First-principles data

r²SCAN+rVV10 run on clean TiN (100) facet, dicarbonyl(cyclopentadienyl)(ethyl)ruthenium adsorbed on a full inhibitor layer of acetic acid (bound by AcOH → C2H3O2* + ½ H2; 5.6 per nm²), less one molecule per cell,, simulation cell cross-section 1.78 nm² finished: shortest carbon–titanium distance, from the molecule to the surface = 3.18 Å, precursor Ru height above the top non-hydrogen atom of the undisturbed layer = 1.0 Å, adsorbate net charge from Bader analysis = -0.01 e